| Compound | Space group | Case | measured | Method | Result |
|---|---|---|---|---|---|
| Li₂Cs₃GeAs₃ | P6̄2m, #189 | - | - | HSE06 | computed minimum direct band gap 1.65 eV |
| Bi₃Ba₂Li | I4mm, #107 | wavelength: 1064, thickness: 10 | - | PBE, from the optical spectrum | ħω_p (Drude) 4.37 eV |
| Al₂Mg | Fd3̄m, #227 | - | - | r2SCAN | computed band-gap energy 0.00 eV |
| InAuMg | F4̄3m, #216 | wavelength: 633, thickness: 10 | - | PBE | chroma C* 24; fraction of incident solar radiation absorbed by a flat surface 24 %; daylight transmittance at a film thickness of 10 nm 50 %; width of the energy window where the principal components of Re ε differ in sign 0.00 eV; absolute reflectance anisotropy between polarizations at 633 nm 0 points |
| ZrHg₄Cl₆ | P3̄1m, #162 | - | - | r²SCAN+rVV10 | width of the energy window where the principal components of Re ε differ in sign 1.16 eV; chroma C* 24; lightness in CIE L*a*b* colour space 65; color coordinate a* -2; b* 24; lowest principal plasma energy 0.69 eV |
| ZrSiSe | P4/nmm | - | density 5.98 g/cm³ (tetragonal, X-ray density) | rev-vdW-DF2 | crystallographic density D_x 5.93 g/cc; energy relative to the most stable decomposition products -117 meV/atom; total density of states (TDOS) at E_F 0.11 per eV per atom |
| InMg₂Li₂ | R3m, #160 | pair: Li Mg | - | a learned potential | energy cost of the most favorable two-atom site exchange from a machine learning interatomic potential, in cells relaxed by that potential and not by DFT -0.16 eV; MLIP energy of the most stable alternative ordering relative to the crystal (smallest cells, or any cell if clearly below the crystal, relaxed with the MLIP but not DFT) -31 meV/atom |
| Hf3Zr3NiTe2 | P-62m | - | - | PBEsol | ρ(300 K) 37.6 uOhm cm |
| Sn₂MgLi₅ | I4̄2d, #122 | - | - | r2SCAN | lowest principal plasma energy 4.34 eV; fraction of incident solar radiation absorbed by a flat surface 49 %; plasmonic quality factor −ε_1/ε_2 at 633 nm 0.00; R at 633 nm 26 %; absolute reflectance anisotropy between polarizations at 633 nm 1 points; median-to-maximum ratio of the plasma frequencies along the three principal axes 0.97 |
| WI₂F₆ | C2/m, #12 | - | - | r2SCAN | plasmonic quality factor −ε_1/ε_2 at 633 nm 0.00; R at 633 nm 22 %; absolute reflectance anisotropy between polarizations at 633 nm 44 points |
| Sc2Se3 | R-3 | - | Sc2Se3 (Fddd): band gap 2.13 eV | HSE06 | computed minimum direct band gap 2.08 eV |
| ZnCa₂SiI | R3m, #160 | - | - | r²SCAN+rVV10 | energy relative to the most stable decomposition products 1 meV/atom; total density of states (TDOS) at E_F 0.27 per eV per atom |
| ZrOSe | P4/nmm, #129 | - | - | G0W0@r²SCAN (with r²SCAN's spin-orbit coupling added) | computed G0W0+SOC direct band gap 1.45 eV; computed energy difference between the lowest direct and fundamental quasiparticle gaps (G₀W₀ including spin–orbit coupling) 0.00 eV |
| TiPb₂O₄ | I4/mmm, #139 | - | - | r2SCAN | E_form -2.08 eV per atom |
| ScTaS4 | P2/m | - | - | optB86b-vdW | net magnetic moment μ 0.00 μB per atom |
| Rb2LiAlCl6 | Fm-3m | - | - | r²SCAN+rVV10 | crystallographic density D_x 2.96 g/cc; energy relative to the most stable decomposition products 0 meV/atom; E_coh 3.64 eV per atom |